Computed values

## PtSi3P2 [P1], P vacancy, 1a site at (0.94, 0.56, 0.6)
r2SCAN with HSE06 band edges results
unpaired electrons (charge +1): 0.00
unpaired electrons (charge 0): 1
unpaired electrons (charge -1): 0.00

## LaCuSi (lanthanum copper silicide) [P63/mmc], neutral La vacancy, La-rich chemical potentials
r²SCAN results
formation energy: 4.40 eV

## Cu7Ge (copper germanide) [Fm-3m], (111)-oriented surface, outermost layer Cu3Ge, subsurface 4 Cu and, on the other side, outermost layer 4 Cu, subsurface Cu3Ge
r²SCAN results
mean surface energy: 1.30 J/m²
mean tensile surface stress averaged over directions: 2.5 N/m

## Co-Pt compound CoPt2 [I4/mmm], (101)-oriented surface, outermost layer half a plane of Co, subsurface Pt
r²SCAN results
tensile surface stress averaged over directions: 1.8 N/m

## LiHgAsCl6 [C2]
r2SCAN+rVV10 results
exfoliation energy: 21.9 meV/Å²
exfoliation energy: 91 meV/atom
exfoliation energy without relaxing the layer: 32.7 meV/Å²

## Li4InAsO6 [C2], Li-site Mg, 2b position, fractional coordinates 0, 0.82, 0.5, optimal growth conditions for forming the defect
r2SCAN with HSE06 band edges results
formation energy with Fermi level in mid gap: -0.21 eV

## RhAsO4 [I41md], (100) surface, ending in O over RhAsO2
r²SCAN results
calculated gap at face: 0.00 eV

## monoclinic HfO2 [P21/c], Hf-site Lu adjacent to Hf-site Si
HSE results
remark: the host may rearrange around Lu_Hf–Si_Hf(+1)
net spin moment (charge +1): 2 μB

## Ag2MgGeO4 [I-4], Ag-site Sr, 2c position, (x, y, z) = (0, 0.5, 0.25), μi fixed by equilibrium with the crystal's decomposition products
r2SCAN with HSE06 band edges results
remark: further charges may be stable
formation energy with Fermi level at valence band top (charge +1): -0.33 eV
formation energy with Fermi level at valence band top (charge 0): 1.60 eV

## vacancy-ordered double perovskite Rb2PdCl6, (110)-oriented surface, outermost layer 2 Cl, subsurface Rb2PdCl2, from the bulk band edges
HSE results
ionization potential: 8.14 eV

## Ca5SeS4 [C2/m], Ca-site Li, Wyckoff 4i, x = 0.4, y = 0, z = 0.6, growth conditions giving the defect its lowest formation energy
r2SCAN with HSE06 band edges results
remark: further charges may be stable
formation energy with Fermi level at valence band top (charge +1): 1.77 eV
formation energy with Fermi level at valence band top (charge 0): 1.21 eV
formation energy with Fermi level at valence band top (charge -1): 1.78 eV

## Mn6Ge2B [P-62m], Al in dilute solid solution
r²SCAN results
remark: it replaces Ge; with a chemical potential of -0.48 eV for the replaced atom
heat of solution from its element: -0.12 eV

## Ti3Mn2In [P4/mmm], (101) surface, ending in half a plane of TiIn over Ti
r²SCAN results
tensile surface stress averaged over directions: 2.2 N/m

## ScAl3N4 (scandium aluminum nitride) [Cm], neutral Sc vacancy, Sc-rich chemical potentials
r²SCAN results
formation energy: 9.71 eV

## SrAlF5 [P21/c], self-trapped electron
r²SCAN results
trapping energy: 0.47 eV
level below conduction band: 4.69 eV
distortion energy: 4.22 eV

## wurtsalt ZnZrN2, Zr-site Nb
r2SCAN with HSE06 band edges results
remark: further charges may be stable
emission width at 300 K (hole capture at charge 0): 0.48 eV

## beta-Ga2O3 [C2/m], Au on Ga's site, site 4i at 0.34 0 0.19
r2SCAN with HSE06 band edges results
transition level above valence band (+2/+1): 1.45 eV
transition level below conduction band (+2/+1): 2.73 eV
transition level above valence band (+1/0): 2.26 eV
transition level below conduction band (+1/0): 1.92 eV
transition level above valence band (0/-1): 3.27 eV
transition level below conduction band (0/-1): 0.91 eV

## MgSeO3 [Pnma], O-site N, Wyckoff position 4c at (0.07, 0.25, 0.82)
HSE results
transition level above valence band (+1/0): 0.64 eV
transition level below conduction band (+1/0): 4.97 eV
transition level above valence band (0/-1): 2.25 eV
transition level below conduction band (0/-1): 3.36 eV

## majindeite (Mg2Mo3O8)
r2SCAN+U results
energy above hull: 68 meV/atom
density: 5.41 g/cm³

## Sr2NBr [R-3m], (0001)-oriented surface, outermost layer half a plane of Br, subsurface Sr
r²SCAN results
outer atoms move out from slab middle (Br): -0.18 Å

## K2ZrGe2O7 [C2/c], Ge-on-Zr antisite defect
r2SCAN with HSE06 band edges results
remark: further charges may be stable
emission width at 300 K (electron capture at charge +1): 0.78 eV

## Ba-Ag compound Ba2Ag [I4/mmm]
r2SCAN+rVV10 results
calculated layer band gap: 0.00 eV

## LiVO2(TeO3) [P212121], vanadium-site Si
r2SCAN with HSE06 band edges results
emission width at 300 K (electron capture at charge 0): 0.71 eV

## MgAl2TiO6 [R3], Al on Ti's site
r2SCAN with HSE06 band edges results
emission width at 300 K (electron capture at charge 0): 0.77 eV

## Mg14CdZnO16 (magnesium cadmium zinc oxide) [P4/mmm], neutral Zn vacancy, Zn-rich chemical potentials
r²SCAN results
unrelaxed formation energy: 6.23 eV

## Cu8O7 (copper oxide) [Cm], (100)-oriented surface, outermost layer 2 O, subsurface 3 Cu
r²SCAN results
work function: 5.42 eV

## Si2(CN2)N2 [Aea2], C-site Cr
HSE results
transition level above valence band (+2/+1): 0.12 eV
transition level below conduction band (+2/+1): 5.67 eV
transition level above valence band (+1/0): 1.64 eV
transition level below conduction band (+1/0): 4.15 eV
transition level above valence band (0/-1): 3.98 eV
transition level below conduction band (0/-1): 1.82 eV

## Co-Pd-Pt compound CoPd2Pt2 [I4/mmm], (001)-oriented surface, outermost layer Pd, subsurface Pt
r²SCAN results
surface energy: 1.76 J/m2

## monazite-type SrSeO4, O vacancy, 4e (0.41, 0.22, 0.12), μi from equilibrium with the host's decomposition phases
r2SCAN with HSE06 band edges results
remark: further charges may be stable
formation energy with Fermi level at valence band top (charge +2): -2.87 eV
formation energy with Fermi level at valence band top (charge +1): -1.35 eV
formation energy with Fermi level at valence band top (charge 0): 0.21 eV

## NiSe2Cl [C2/m]
HSE results
calculated layer band gap: 0.56 eV

## NaInI4 [P21/c], (10-3) surface, ending in Na0.5I (out of NaInI4) over Na0.5InI3 (out of NaInI4) and NaInI4, from the bulk band edges
HSE results
ionization potential: 6.48 eV

## CaGa2Se4 [Fddd], Si on Ga's site, site 32h at 0.12 0.26 0.75, in the growth that favours it most
r2SCAN with HSE06 band edges results
remark: further charges may be stable
formation energy with Fermi level at valence band top (charge +1): -1.14 eV
formation energy with Fermi level at valence band top (charge -1): 3.86 eV